{"formula": "(10-10)-oriented NiAs-type titanium monosulfide surface", "case": "8.3 Å film", "xc": "PBEsol", "electron work function [eV]": 3.95}
{"formula": "SnGe", "sg": "P63/mmc", "case": "(10-10) surface, 10.7 Å film", "xc": "PBE", "electron work function [eV]": 4.38}
{"formula": "(1 0 0)-oriented D022 vanadium trialuminide surface", "case": "7.5 Å film", "xc": "LDA", "remark": "doubtful", "electron work function [eV]": 4.61}
{"formula": "Au3In", "sg": "Pmmn", "case": "(100) surface, 9.4 Å film", "xc": "PBE", "electron work function [eV]": 4.78}